Crystal & Symmetry & System & Method & Remark & Result \\
\hline
a-Al$_{2}$O$_{3}$ (7.2 OH/nm²) & - & reaction O-H* + Mo(NtBu)2(NMe2)2 → O-Mo(NtBu)(NHtBu)(NMe2)2* (Mo(NtBu)2(NMe2)2 = bis(tert-butylimido)bis(dimethylamido)molybdenum), 2.22 nm² cell & ωB97M-V//r2SCAN+rVV10 & r2SCAN+rVV10 missed its lab check on barriers; a lower path may exist; a proton moves first, over the path's highest saddle; includes a surface proton's move; one patch of a glass that a learned potential made; the slab has a lower form & activation barrier relative to the adsorbed state 0.06 eV \\
amorphous SiO2 with 4.1 OH per nm² & - & reaction O-H* + Mo(cht)(CO)3 → O-Mo(CO)3(cht·H)* (Mo(cht)(CO)3 = tricarbonyl(cycloheptatriene)molybdenum) at a full inhibitor layer of (dimethylamino)trimethylsilane (bound by SiMe3(NMe2) + H* → SiC3H9* + C2H7N; 2.8 per nm²), less one molecule per cell,, 1.45 nm² cell & optB88-vdW//r2SCAN+rVV10 & not checked against measurements; from a constrained structure, not a true saddle; one patch of a glass that a learned potential made; the slab has a lower form & E$_{TS}$ relative to the separated reactants 0.47 eV; activation barrier relative to the adsorbed state 1.47 eV; transition-state energy difference between the inhibited and uninhibited surfaces (inhibited − uninhibited, each at its best site) 0.73 eV \\
isolated Cu⁰–Hf⁰ atom pair & - & lowest electronic state found, classical scattering by the repulsive part of the potential, Hf striking Cu at rest, by laboratory energy & scalar-relativistic r2SCAN & not checked against measurements & nuclear stopping cross-section S$_{n}$(E) at E = 381 eV 603 eV Å²; nuclear stopping cross-section S$_{n}$(E) at E = 1143 eV 1180 eV Å²; nuclear stopping cross-section S$_{n}$(E) at E = 3809 eV 2300 eV Å²; nuclear stopping cross-section S$_{n}$(E) at E = 11426 eV 3900 eV Å² \\
a-InGaZnO$_{4}$ (cooling rate 270 K/ps) & - & O atom (bonded to 1 In, 2 Ga and 1 Zn; 3.44 Å from the defect) at an O vacancy (charge +2; the missing O was bonded to 2 In and 2 Zn; nearest metals Zn at 1.6 Å, Zn at 1.9 Å, In at 2.5 Å, In at 2.6 Å and Ga at 3.0 Å) & DFT (r2SCAN) & not checked against measurements; a learned potential made the glass; includes a lasting rearrangement of the glass; without the cell's charged background, about 0.2 eV higher per unit of positive charge; with the core hole its sign may differ & O 1s binding energy shift without final-state effects, relative to the O average in the defect-free film 0.26 eV; initial-state O 1s core-level binding energy shift relative to the same atom in the defect-free structure -0.31 eV \\
bare Ru(0001) slab & - & reaction [C2H3O2]* + Ru(tmm)(CO)3 → [C2H3O2]Ru(tmm)(CO)2* + CO (Ru(tmm)(CO)3 = tricarbonyl(trimethylenemethane)ruthenium) at a full inhibitor layer of acetic acid (bound by AcOH → C2H3O2* + ½ H2; 7.6 per nm²), less one molecule per cell,, 1.57 nm² cell, gas at 10 Pa & transition-state theory on optB88-vdW//r2SCAN+rVV10 & not checked against measurements; an unconfirmed saddle; with estimated vibrations & log10 of the net turnover frequency in s⁻¹ at 150 °C, neglecting competing reactions -21.7; log10 of the net turnover frequency in s⁻¹ at 250 °C, neglecting competing reactions -17.8; log10 of the net turnover frequency in s⁻¹ at 350 °C, neglecting competing reactions -15.1 \\
Au1 Bi1 Pb2 S3 Te2 & #59 & r2SCAN structure, axes a < c < b & LAK & without dispersion, so weakly bound layers or chains may lie too far apart & areal ballistic conductance for transport normal to the (111) plane 0.101 ×10¹⁵ S/m² \\
CH adlayer on the Si-terminated MoSi$_{2}$(112) surface (tetragonal phase) & - & 1.24 nm² cell & rev-vdW-DF2 & the surface itself rearranges & work function of the adsorbate-covered surface at 4.8 per nm² 4.05 eV; mean Bader charge per adsorbate at 4.8 per nm² -1.76 e; work function of the adsorbate-covered surface at 6.5 per nm² 3.90 eV; mean Bader charge per adsorbate at 6.5 per nm² -1.75 e; work function of the adsorbate-covered surface at 8.1 per nm² 3.85 eV; mean Bader charge per adsorbate at 8.1 per nm² -1.76 e \\
Si dangling bond (backed by three O) with added F near the interface of SiO2 on Si(110) & - & 4.3 Å into the amorphous SiO2 from interface 2 & hybrid DFT (HSE06) & one site in one model; the site was built around H, so may be tight; a lower structure may be missing; not checked against measurements & E(products) − E(reactants) for passivation by atom exchange with molecular F$_{2}$, with ε$_{F}$ at silicon midgap -5.85 eV; HF passivation energy E$_{pass}$ with 1/2 H$_{2}$ evolved (E$_{F}$ = E$_{v}$ + E$_{g}$/2 of Si, exothermic if negative) -2.94 eV \\
4H-silicon carbide & #186 & P–vacancy complex (PSi–VSi), in the lowest form on its migration path & DFT (PBEsol) & a rival form or path lies close; not checked against measurements & relaxation volume (charge state -2, electron reservoir at the VBM) 0.6 Å^3; defect relaxation volume in charge state -2 at E$_{F}$ = E$_{CBM}$ 0.3 Å^3 \\
aqueous conversion of [Ge(C3H4O3)(OH)2(H2O)] (trigonal bipyramidal, singlet, ligand bound by 1 alcohol O and 1 carboxyl O) to [Ge(C3H5O3)(OH)3] (tetrahedral, singlet, ligand bound by 1 alcohol O, protonated at carboxyl O) & - & balanced by liquid water; ligand, in any protonation state: L-lactate & ωB97M-V/SMD//B3LYP-D4 with no outer waters & not checked against measurements & standard Gibbs energy change at 25 °C 6.8 kJ/mol \\
Ga$_{2}$O$_{3}$ in the amorphous state & - & Ga atom (bonded to 5 O at 1.87 to 2.01 Å) (the lower in coupling of 2 such), defect-free, quenched sample 2 & HSE06 on r2SCAN geometries & such values missed their lab check; a learned potential made the glass & C_Q (e²qQ/h) of ⁷¹Ga 20.6 MHz \\
perovskite CaTiO$_{3}$ with 1 Ti replaced by Sc and 1 O by F in a supercell of 8 formula units & - & lowest arrangement found, stress-free, space group P1, pseudocubic axes a ≤ b ≤ c & DFT-LDA & not checked against measurements & a-axis length 3.773 Å; b-axis lattice constant 3.788 Å; lattice parameter c 3.798 Å; V/f.u. 54.27 Å^3; average cation–anion–cation bond angle between linked octahedra 151.6 degrees; maximum deviation from 90° of the angles between lattice vectors 1.5 degrees \\
elementary step C$_{2}$H$_{2}$* → CHC* + H* on the Ni-terminated (100) surface of δ-Ni$_{2}$Si (axes b < a < c) & - & - & RPBE//rev-vdW-DF2 & not checked against measurements & reaction energy for separately adsorbed reactants and products 0.50 eV \\
gaseous SnCl4(thf) & - & name: tetrachloro(tetrahydrofuran)tin & B2GP-PLYP-D3(BJ)//ωB97X-D3(BJ) & not checked against measurements & VIE 10.88 eV; IP_ad (cation is a complex of weakly interacting fragments) 9.59 eV; vertical electron affinity (VEA) 0.95 eV; adiabatic EA (anion relaxes to weakly associated fragments) 2.15 eV; vertical photodetachment energy of the anion (loosely associated fragments) 3.91 eV \\
bare W(110) slab & - & reaction AlMe3 → AlMe2* + Me* (AlMe3 = trimethylaluminium) at a full inhibitor layer of butanethiol (bound by BuSH → C4H9* + S* + ½ H2; 2.7 per nm²), 1.48 nm² cell, gas at 10 Pa & transition-state theory on optB88-vdW//r2SCAN+rVV10 & not checked against measurements; from a constrained structure, not a true saddle; the inhibitors move aside, over an unknown barrier; the product can fall back, so it assumes a further step that takes 1 s; the top may be a constrained point on the way into the layer; with estimated vibrations & log10 of the net turnover frequency in s⁻¹ at 150 °C, neglecting competing reactions -3.6; log10 of the net turnover frequency in s⁻¹ at 250 °C, neglecting competing reactions -5.8; log10 of the net turnover frequency in s⁻¹ at 350 °C, neglecting competing reactions -7.2 \\
amorphous Si3N4 with 4.3 NH2 and 4.3 NH per nm² & - & tricarbonyl(trimethylenemethane)ruthenium adsorbed on a full inhibitor layer of benzenethiol (bound by PhSH + NH2* → C6H5S* + NH3; 3.4 per nm²), less one molecule per cell,, 1.16 nm² cell, gas at 10 Pa & transition-state theory on ωB97M-V//r2SCAN+rVV10 & not checked against measurements; one patch of a glass that a learned potential made; the slab has a lower form; with estimated vibrations & log10(equilibrium coverage) of the molecularly adsorbed species at 250 °C, as a fraction of sites and with reactions neglected -8.6 \\
ζ-niobia & - & substitutional P impurity at the O site (PO), on the 4e site with 2 Nb neighbours at a mean 1.93 Å & r2SCAN with HSE06 band edges + a polaron self-interaction correction & the host's gap is unsure; this method missed its lab check & (4+/-) thermodynamic transition level above the valence band edge 3.34 eV; (4+/-) thermodynamic transition level below the conduction band edge 0.72 eV \\
the reaction Mo(CO)6* → Mo(CO)5* + CO* on Mo(321) & - & - & r2SCAN+rVV10//rev-vdW-DF2 & the same calculation in rev-vdW-DF2 missed its lab check; no saddle, as the path falls straight to the products & E$_{a}$ along the proposed path (from the adsorbed reactant) 0.20 eV; maximum energy along the proposed reaction path, relative to the gas-phase reactant -5.76 eV \\
the gas-phase reaction RuCp(dmpd) + NH3 → RuCp(NH2) + Hdmpd & - & dmpd: 2,4-dimethylpentadienyl & ωB97M(2)//PBE0-D3(BJ) & not checked against measurements & enthalpy of reaction at 298 K 243.4 kJ/mol \\
reaction 3 Rh(Me-amd)(CO)2(g) + 2 Si2H6(g) → Rh3Si4(s) + 3/2 CH3CHNCH3(g) + 3/2 CH3NCCH2(g) + 3 HCN(g) + 6 CO(g) + 9 H2(g) & - & Me-amd: N,N'-dimethylacetamidinate & rev-vdW-DF2 & this method missed its lab check, putting depositions too far uphill & reaction energy without zero-point or thermal corrections 5.65 eV; Gibbs free energy of reaction at 200 °C and 1 bar partial pressure of each gas -5.83 eV; Gibbs free energy of reaction at 300 °C and 1 bar partial pressure of each gas -7.88 eV; Gibbs free energy of reaction at 400 °C and 1 bar partial pressure of each gas -9.94 eV \\
clean NiAl(110) surface & - & surface Al atom (bonded to 6 Ni and 4 Al, and to Cl of the adsorbate; level with the adsorbate-free surface's top heavy atom; one of 2 alike) beside reacted SOCl2 (split into OS (on Al and Ni) and 2 × Cl (on Al and Ni)), coverage 1.08 per nm² & RPBE ΔSCF on r2SCAN+rVV10 geometries & its lab check passed, but had no case like this; other products may be lower & aluminum 2p3/2 core-electron binding energy shift (ΔCEBE) from the same level in the substrate 0.15 eV \\
gas-phase DEA reaction Si(CF$_{3}$)Cl$_{2}$ + e⁻ → Si(CF$_{3}$)Cl + Cl⁻ & - & - & B2GP-PLYP-D3(BJ)//ωB97X-D3(BJ) & not checked against measurements & reaction threshold energy from thermochemistry at 0 K -0.28 eV \\
N_O in amorphous In-Ga-Zn-O (In:Ga:Zn = 2:1:3) & - & at an O site originally bonded to In at 2.19 Å, In at 2.22 Å, In at 2.23 Å, In at 2.25 Å & DD-PBE0 & a learned potential made the glass; not checked against measurements, and a related check on crystals missed; a single hole may be bound too weakly; one site in one model; includes a lasting rearrangement of the glass & (+/0) thermodynamic transition level below the conduction band edge 1.11 eV; (0/-) thermodynamic transition level below the conduction band edge 1.09 eV; (+/0) thermodynamic transition level above the valence band edge 2.09 eV; (0/-) thermodynamic transition level above the valence band edge 2.11 eV \\
zinc-blende AlAs & F-43m & O on As's site next to Si on Al's site, charge +1, C3v symmetry, atom: the defect's Si, with 3 As as neighbours & DFT (r2SCAN) & - & Einstein wavenumber ν̃_E in the stiffest direction with the remaining atoms held fixed 342 cm^-1; middle principal Einstein frequency of the atom with the rest of the lattice held fixed 341 cm^-1; Einstein-oscillator wavenumber ν̃_E for one atom vibrating along its axis of smallest force constant in an otherwise rigid lattice 225 cm^-1 \\